At the r2SCAN+rVV10//rev-vdW-DF2 level, the reaction MoCp(CO)* → Mo(Cp)* + CO* on Mo(321) (remark: the same calculation in rev-vdW-DF2 missed its lab check; the barrier may be far too high, as the path may not begin at the reactant's lowest pose) shows an activation barrier relative to the adsorbed reactant of 0.83 eV.

According to RPBE//rev-vdW-DF2, the reaction Ru(Me-amd)2(CO)2* → Ru(CH3NC(CH3)NCH2)(Me-amd)(CO)2* + H* on Ru(0001) precovered with 5.0 H per nm² (1.59 nm² cell, Me-amd: N,N'-dimethylacetamidinate) (remark: the search may have missed a lower arrangement of the layer) has an activation barrier relative to the adsorbed reactant of 0.69 eV, an apparent activation barrier, referenced to the gas-phase reactant of 0.60 eV and a difference in gas-referenced transition-state energy between the covered and clean surfaces (covered − clean) of 0.12 eV.